First-principles data

[PET-OMat-S (machine-learned potential)] monoclinic Co8C3N [C2/m]: transverse speed of sound in a polycrystal = 3.557 km/s, elastic Debye temperature = 567.1 K
[PET-OMAD-S (machine-learned potential)] TaTi3Si4 [Cmc21]: transverse speed of sound in a polycrystal = 4.031 km/s, elastic Debye temperature = 544.1 K
[MACE-MPA-0 (machine-learned potential)] La4AlIn3O4 [I4mm]: transverse speed of sound in a polycrystal = 1.847 km/s, elastic Debye temperature = 215.5 K
[DFT (r2SCAN)] orthorhombic Ni3CuRu2W2 [Fmmm]: transverse speed of sound in a polycrystal = 2.932 km/s, elastic Debye temperature = 419.4 K
[PET-OMAD-S (machine-learned potential)] orthorhombic Cu2SiSe2S [Cmc2_1]: transverse speed of sound in a polycrystal = 2.492 km/s, elastic Debye temperature = 311.2 K
[DFT-PBEsol] tetragonal Ni5Pt4Ir [P4/mmm]: transverse speed of sound in a polycrystal = 2.613 km/s, elastic Debye temperature = 373.1 K
[PET-OMAD-S (machine-learned potential)] monoclinic HgZn3Ge2Te8 [C2]: transverse speed of sound in a polycrystal = 1.762 km/s, elastic Debye temperature = 188.3 K
[PET-MAD-S 1.6 (machine-learned potential)] monoclinic Mg4CaSr5Ba6 [C2/m]: transverse speed of sound in a polycrystal = 1.665 km/s, elastic Debye temperature = 149.1 K
[rigid-ion Morse (force field)] monoclinic SnBa4GeO8 [Pm]: transverse speed of sound in a polycrystal = 1.874 km/s, elastic Debye temperature = 234.0 K
[MACE-MPA-0 (machine-learned potential)] orthorhombic Ni4Yb2As3P [Amm2]: transverse speed of sound in a polycrystal = 2.285 km/s, elastic Debye temperature = 303.7 K
[SevenNet-l3i5 (machine-learned potential)] TaV3Mo2Os2 [Pn-3m]: transverse speed of sound in a polycrystal = 2.045 km/s, elastic Debye temperature = 280.9 K
[MACE-MPA-0 (machine-learned potential)] monoclinic GaAl2Li3O6 [Cm]: transverse speed of sound in a polycrystal = 3.753 km/s, elastic Debye temperature = 564.9 K
[DFT-PBEsol] rhombohedral Al5P2Sb3 [R3m]: transverse speed of sound in a polycrystal = 3.024 km/s, elastic Debye temperature = 340.7 K
[SevenNet-0 (machine-learned potential)] monoclinic TlLi2AsSe3S [Cm] (remark: doubtful: it relaxed to a cell whose proportions differ from the given one's by over 8%): transverse speed of sound in a polycrystal = 1.092 km/s, elastic Debye temperature = 125.1 K
[PET-MAD-S 1.6 (machine-learned potential)] tetragonal Ag6Rh2ScMg7 [I4mm]: transverse speed of sound in a polycrystal = 2.426 km/s, elastic Debye temperature = 311.8 K
[DFT-PBEsol] CoAg2Cu3 [P-3m1]: transverse speed of sound in a polycrystal = 2.344 km/s, elastic Debye temperature = 332.3 K
[DFT-PBEsol] rhombohedral Al2Ni2Co [R-3m]: transverse speed of sound in a polycrystal = 3.349 km/s, elastic Debye temperature = 491.9 K
[DFT (r2SCAN)] rhombohedral Sn2CdMgO6 [R3]: transverse speed of sound in a polycrystal = 3.215 km/s, elastic Debye temperature = 466.1 K
[PET-OMat-S (machine-learned potential)] Y3NiLiCuAl3 [P-62c]: transverse speed of sound in a polycrystal = 2.591 km/s, elastic Debye temperature = 320.9 K
[PET-OMAD-S (machine-learned potential)] rhombohedral Hg3CdSrBa [R3m]: transverse speed of sound in a polycrystal = 1.072 km/s, elastic Debye temperature = 119.0 K
[DFT (r2SCAN)] orthorhombic HgCd3SeS3 [Amm2]: transverse speed of sound in a polycrystal = 1.686 km/s, elastic Debye temperature = 190.0 K
[MACE-MPA-0 (machine-learned potential)] monoclinic Sr12Si3GeO4 [Pm]: transverse speed of sound in a polycrystal = 2.833 km/s, elastic Debye temperature = 316.4 K
[vdW-DF3-opt2] La4PdPtN4 [Cmmm]: transverse speed of sound in a polycrystal = 2.581 km/s, elastic Debye temperature = 329.4 K
[PET-OMat-S (machine-learned potential)] monoclinic Al4SnInNi8Y2 [C2/m]: transverse speed of sound in a polycrystal = 2.372 km/s, elastic Debye temperature = 315.5 K
[DFT (r2SCAN)] monoclinic Zn4SeTeS2 [Cm]: transverse speed of sound in a polycrystal = 2.492 km/s, elastic Debye temperature = 294.4 K
[DFT (r2SCAN)] monoclinic Pt2WMoNbSi6 [Cm]: transverse speed of sound in a polycrystal = 2.749 km/s, elastic Debye temperature = 376.9 K
[SevenNet-l3i5 (machine-learned potential)] Mn2CoNi3Au2N [Fmm2] (remark: doubtful: it relaxed to a cell whose proportions differ from the given one's by over 8%): transverse speed of sound in a polycrystal = 1.506 km/s, elastic Debye temperature = 218.7 K
[DFT (r2SCAN)] Pd4Pt2AlIn [I4/mmm]: transverse speed of sound in a polycrystal = 2.112 km/s, elastic Debye temperature = 285.0 K
[MACE-MPA-0 (machine-learned potential)] orthorhombic Ni4Pt8V3Ta [I222]: transverse speed of sound in a polycrystal = 2.562 km/s, elastic Debye temperature = 353.2 K
[DFT-PBEsol] tetragonal NiPt2Co2Fe5 [P4mm]: transverse speed of sound in a polycrystal = 2.881 km/s, elastic Debye temperature = 419.1 K
[MACE-MPA-0 (machine-learned potential)] Ti2V4Pd3 [Fmm2]: transverse speed of sound in a polycrystal = 2.177 km/s, elastic Debye temperature = 297.7 K
[MEAM (force field)] monoclinic Ni12Co2Mn [C2/m]: transverse speed of sound in a polycrystal = 3.154 km/s, elastic Debye temperature = 471.6 K